Formula & Symmetry & Functional & Formation enthalpy [eV per atom] \\
\hline
monoclinic Sn₂TeCl₂ & C2/m & r²SCAN+rVV10 & -0.8 \\
tetragonal LiCu₂S₂ & P4̄m2 & r²SCAN & -0.6 \\